{"compound": "orthorhombic CaYO4B", "space_group": "Pnma", "method": "r2SCAN", "centre of the most intense infrared absorption band [cm⁻¹]": 1182, "intensity of the strongest infrared line [km/mol]": 1118, "total infrared intensity [km/mol]": 5515, "frequency of the highest polar LO mode [cm⁻¹]": 1364}
{"compound": "O3-sodium chromium oxide", "space_group": "R-3m", "method": "r2SCAN+U and HSE06", "centre of the most intense infrared absorption band [cm⁻¹]": 460, "intensity of the strongest infrared line [km/mol]": 1768, "total infrared intensity [km/mol]": 2146, "frequency of the highest polar LO mode [cm⁻¹]": 688}
{"compound": "Be3Mn4Ge3O12S", "space_group": "P-43n", "method": "r2SCAN+U and HSE06", "centre of the most intense infrared absorption band [cm⁻¹]": 767, "intensity of the strongest infrared line [km/mol]": 5801, "total infrared intensity [km/mol]": 14377, "frequency of the highest polar LO mode [cm⁻¹]": 878}
{"compound": "monoclinic IrSr3LiO6", "space_group": "C2/c", "method": "r2SCAN and HSE06", "centre of the most intense infrared absorption band [cm⁻¹]": 529, "intensity of the strongest infrared line [km/mol]": 1204, "total infrared intensity [km/mol]": 8150, "frequency of the highest polar LO mode [cm⁻¹]": 693}
{"compound": "triclinic NiCa2Te4O10Cl2", "space_group": "P-1", "method": "r2SCAN+U and HSE06", "centre of the most intense infrared absorption band [cm⁻¹]": 285, "intensity of the strongest infrared line [km/mol]": 1906, "total infrared intensity [km/mol]": 12355, "frequency of the highest polar LO mode [cm⁻¹]": 827}
{"compound": "monoclinic ZrGeF6", "space_group": "P2/c", "method": "r2SCAN+rVV10 and r2SCAN", "centre of the most intense infrared absorption band [cm⁻¹]": 394, "intensity of the strongest infrared line [km/mol]": 793, "total infrared intensity [km/mol]": 3675, "frequency of the highest polar LO mode [cm⁻¹]": 615}
{"compound": "cubic In5CuS8", "space_group": "F-43m", "method": "r2SCAN", "centre of the most intense infrared absorption band [cm⁻¹]": 212, "intensity of the strongest infrared line [km/mol]": 4044, "total infrared intensity [km/mol]": 5347, "frequency of the highest polar LO mode [cm⁻¹]": 327}
{"compound": "A-type dipraseodymium trioxide", "method": "r2SCAN", "centre of the most intense infrared absorption band [cm⁻¹]": 199, "intensity of the strongest infrared line [km/mol]": 1830, "total infrared intensity [km/mol]": 4456, "frequency of the highest polar LO mode [cm⁻¹]": 582}
{"compound": "LiNbWO6", "space_group": "P-421m", "method": "r2SCAN", "centre of the most intense infrared absorption band [cm⁻¹]": 103, "intensity of the strongest infrared line [km/mol]": 3052, "total infrared intensity [km/mol]": 14328, "frequency of the highest polar LO mode [cm⁻¹]": 980}
{"compound": "rhombohedral nickel(II) stannate (NiSnO3)", "space_group": "R3c", "method": "r2SCAN+U and HSE06", "centre of the most intense infrared absorption band [cm⁻¹]": 414, "intensity of the strongest infrared line [km/mol]": 751, "total infrared intensity [km/mol]": 3132, "frequency of the highest polar LO mode [cm⁻¹]": 700}
{"compound": "monoclinic elemental silicon (Si)", "space_group": "C2/m", "method": "r2SCAN", "centre of the most intense infrared absorption band [cm⁻¹]": 384, "intensity of the strongest infrared line [km/mol]": 5.12, "total infrared intensity [km/mol]": 11.4, "frequency of the highest polar LO mode [cm⁻¹]": 500, "measured": "Si (Fd-3m): zone-centre LO phonon 520.2 cm⁻¹ (TO and LO equal, Raman)"}
{"compound": "monoclinic Sr3P3N7", "space_group": "P2/c", "method": "r2SCAN", "centre of the most intense infrared absorption band [cm⁻¹]": 917, "intensity of the strongest infrared line [km/mol]": 2913, "total infrared intensity [km/mol]": 14833, "frequency of the highest polar LO mode [cm⁻¹]": 1169}
{"compound": "triclinic calcium pyroniobate (Ca2Nb2O7)", "space_group": "P-1", "method": "r2SCAN", "centre of the most intense infrared absorption band [cm⁻¹]": 695, "intensity of the strongest infrared line [km/mol]": 1575, "total infrared intensity [km/mol]": 9258, "frequency of the highest polar LO mode [cm⁻¹]": 891}
{"compound": "triclinic V3CuO8", "space_group": "P-1", "method": "PBEsol+U", "centre of the most intense infrared absorption band [cm⁻¹]": 639, "intensity of the strongest infrared line [km/mol]": 4163, "total infrared intensity [km/mol]": 18563, "frequency of the highest polar LO mode [cm⁻¹]": 984}
{"compound": "Ba2ZnTeO6", "space_group": "Fm-3m", "method": "r2SCAN", "centre of the most intense infrared absorption band [cm⁻¹]": 594, "intensity of the strongest infrared line [km/mol]": 2547, "total infrared intensity [km/mol]": 7006, "frequency of the highest polar LO mode [cm⁻¹]": 681}
{"compound": "cubic RuMnTiSb", "space_group": "F-43m", "method": "r2SCAN", "centre of the most intense infrared absorption band [cm⁻¹]": 229, "intensity of the strongest infrared line [km/mol]": 3562, "total infrared intensity [km/mol]": 5498, "frequency of the highest polar LO mode [cm⁻¹]": 336}
{"compound": "cubic aluminium trifluoride (AlF3)", "space_group": "Pm-3m", "method": "r2SCAN", "centre of the most intense infrared absorption band [cm⁻¹]": 665, "intensity of the strongest infrared line [km/mol]": 872, "total infrared intensity [km/mol]": 1501, "frequency of the highest polar LO mode [cm⁻¹]": 814}
{"compound": "NbCl4", "space_group": "C2/m", "method": "r2SCAN+rVV10 and r2SCAN", "centre of the most intense infrared absorption band [cm⁻¹]": 392, "intensity of the strongest infrared line [km/mol]": 415, "total infrared intensity [km/mol]": 922, "frequency of the highest polar LO mode [cm⁻¹]": 444}
{"compound": "NASICON-type LTP", "method": "r2SCAN", "centre of the most intense infrared absorption band [cm⁻¹]": 993, "intensity of the strongest infrared line [km/mol]": 4746, "total infrared intensity [km/mol]": 27646, "frequency of the highest polar LO mode [cm⁻¹]": 1254}
{"compound": "HgCdS2", "space_group": "I-42d", "method": "r2SCAN+rVV10 and r2SCAN", "centre of the most intense infrared absorption band [cm⁻¹]": 205, "intensity of the strongest infrared line [km/mol]": 869, "total infrared intensity [km/mol]": 1369, "frequency of the highest polar LO mode [cm⁻¹]": 294}
{"compound": "CuV2O6", "space_group": "P-1", "method": "PBEsol+U", "centre of the most intense infrared absorption band [cm⁻¹]": 511, "intensity of the strongest infrared line [km/mol]": 3399, "total infrared intensity [km/mol]": 10220, "frequency of the highest polar LO mode [cm⁻¹]": 1001}
{"compound": "C14H24Cl12MnN8Nb6", "space_group": "Fm-3m", "method": "r2SCAN+rVV10 and HSE06", "centre of the most intense infrared absorption band [cm⁻¹]": 395, "intensity of the strongest infrared line [km/mol]": 1146, "total infrared intensity [km/mol]": 4352, "frequency of the highest polar LO mode [cm⁻¹]": 3172}
{"compound": "orthorhombic indium(I) tetrafluoroborate (InBF4)", "space_group": "Pmn21", "method": "r2SCAN", "centre of the most intense infrared absorption band [cm⁻¹]": 1042, "intensity of the strongest infrared line [km/mol]": 816, "total infrared intensity [km/mol]": 2653, "frequency of the highest polar LO mode [cm⁻¹]": 1123}
{"compound": "Ba6SeS5", "space_group": "C2/m", "method": "r2SCAN+rVV10 and r2SCAN", "centre of the most intense infrared absorption band [cm⁻¹]": 154, "intensity of the strongest infrared line [km/mol]": 1075, "total infrared intensity [km/mol]": 4095, "frequency of the highest polar LO mode [cm⁻¹]": 250}
{"compound": "BiGeSbO6", "space_group": "P312", "method": "r2SCAN", "centre of the most intense infrared absorption band [cm⁻¹]": 388, "intensity of the strongest infrared line [km/mol]": 2749, "total infrared intensity [km/mol]": 8729, "frequency of the highest polar LO mode [cm⁻¹]": 709}
{"compound": "luzonite AlGa3As4", "space_group": "P-43m", "method": "r2SCAN", "centre of the most intense infrared absorption band [cm⁻¹]": 257, "intensity of the strongest infrared line [km/mol]": 1013, "total infrared intensity [km/mol]": 1776, "frequency of the highest polar LO mode [cm⁻¹]": 370}
{"compound": "rhombohedral YRbO2", "space_group": "R-3m", "method": "r2SCAN", "centre of the most intense infrared absorption band [cm⁻¹]": 249, "intensity of the strongest infrared line [km/mol]": 2012, "total infrared intensity [km/mol]": 2654, "frequency of the highest polar LO mode [cm⁻¹]": 521}
{"compound": "orthorhombic TiNaCsF6", "space_group": "Pbcm", "method": "r2SCAN", "centre of the most intense infrared absorption band [cm⁻¹]": 549, "intensity of the strongest infrared line [km/mol]": 714, "total infrared intensity [km/mol]": 2820, "frequency of the highest polar LO mode [cm⁻¹]": 667}
{"compound": "MgCdS2", "space_group": "P-4m2", "method": "r2SCAN", "centre of the most intense infrared absorption band [cm⁻¹]": 340, "intensity of the strongest infrared line [km/mol]": 455, "total infrared intensity [km/mol]": 1305, "frequency of the highest polar LO mode [cm⁻¹]": 390}
{"compound": "Cu2ZnSnSeS3", "space_group": "P1", "method": "r2SCAN", "centre of the most intense infrared absorption band [cm⁻¹]": 333, "intensity of the strongest infrared line [km/mol]": 229, "total infrared intensity [km/mol]": 1646, "frequency of the highest polar LO mode [cm⁻¹]": 347}
{"compound": "orthorhombic Ba2GeS4", "space_group": "Pnma", "method": "r2SCAN+rVV10 and r2SCAN", "centre of the most intense infrared absorption band [cm⁻¹]": 408, "intensity of the strongest infrared line [km/mol]": 445, "total infrared intensity [km/mol]": 2352, "frequency of the highest polar LO mode [cm⁻¹]": 441}
{"compound": "orthorhombic MoRb2Se4", "space_group": "Pnma", "method": "r2SCAN+rVV10 and r2SCAN", "centre of the most intense infrared absorption band [cm⁻¹]": 350, "intensity of the strongest infrared line [km/mol]": 217, "total infrared intensity [km/mol]": 746, "frequency of the highest polar LO mode [cm⁻¹]": 368}